DFT-PBEsol predicts that the (100) surface of MnCo4Ni4 (I4/mmm) (14.8 Å film) has a surface energy of 2.8 J/m². optPBE-vdW predicts that Ba4SbI5 (C2/m) has a mean electron effective mass of 0.49 electron masses. BEEF-vdW gives a carbon atom occupying a phosphorus lattice site (site 1 of 2) in rhombohedral Y$_5$P$_4$Sb (R-3m) (1 of 12 replaced) a density of states within about 0.4 eV of the Fermi level of 0.191 states/eV per atom. DFT-r2SCAN predicts that the (110) surface plane of tetragonal HfVAu$_4$ (P4/mmm) (slab thickness = 7.4 Å) has a density of states within about 0.2 eV of the Fermi level of 0.494 states/eV per atom, a spin polarisation near the Fermi level of -17.33 % and a largest spin moment on one atom of 2.411 μB. DFT-HSE06 gives a (100)-oriented film of CaCo$_2$Si$_2$ (roughly 10 Å in thickness, outermost Co sites occupied by Pd) a work function of 4.0 eV. Measurements on CoSe2 (trogtalite, pyrite type, cubic, Pa-3) find a density of 7.09 g/cm³. DFT-PBEsol gives cubic cobalt diselenide (Fd-3m) a lattice constant a of 9.554 Å, a density of 6.608 g/cm³, a mean distance to the nearest neighbour of 2.336 Å and a shortest distance between two atoms of 2.336 Å. vdW-DF2 gives Mg2Au4AgAl (R-3m) a density of states within about 0.4 eV of the Fermi level of 0.264 states/eV per atom. PBEsol+DMFT predicts that YFeC (P42/mmc) has a largest lasting moment of a d shell in the paramagnet of 1.335 μB and a largest instantaneous moment of a d shell of 2.070 μB. r²SCAN0 predicts that KYIn2I6 (R3) has a computed widest gap near the Fermi level of 4.277 eV and a computed gap between filled and empty levels of 4.277 eV. DFT-r2SCAN predicts that a silicon atom occupying an aluminum lattice site (site 1 of 3) in trigonal In$_3$Al$_3$NP$_5$ (P3m1) (1 of 9 replaced) (remark: doubtful) has a substitution energy of 1.5 eV. HISS+SOC predicts that the (010) surface plane of monoclinic PtPdTe$_2$Se$_2$ (Pc) (slab thickness = 6.5 Å) has an ionization potential of 5.8 eV. DFT-PBEsol gives the (311) surface of Au3Cu (Pm-3m) (6.0 Å film) a work function of 5.1 eV. DFT (LDA) gives the (101) surface plane of tetragonal BeCu$_2$I$_4$ (I-42m) (slab thickness = 21.0 Å) a computed band gap of 1.8 eV. DFT (LDA) predicts that tetragonal BaNi$_2$P$_4$ (remark: doubtful) has a density of states within about 0.4 eV of the Fermi level of 0.359 states/eV per atom. r²SCAN+SOC gives the (100) surface plane of orthorhombic NbPt$_2$ (Immm) (slab thickness = 7.0 Å) a work function of 4.6 eV. DFT-r2SCAN predicts that a (010)-oriented film of Sc$_7$Rh$_2$Se$_2$ (thickness ≈ 14 Å, indices referred to the ordered cell, Ru substituted for the outermost Rh) has a computed band gap of 0.0 eV.